1. rutile GeO2, substitutional technetium impurity at the germanium site (TcGe), charge +1, spin 1, about C2h symmetry, nucleus: Ge with 6 O at 1.87 to 1.95 Å, 3.48 Å from the atom with the most spin, mean of 2 alike: PBEsol on HSE06 geometries (remark: the ground state is unsure) nuclear quadrupole coupling constant C_Q of ⁷³Ge 17.5 MHz, net unpaired spin inside the atomic Voronoi polyhedron 0.005 electrons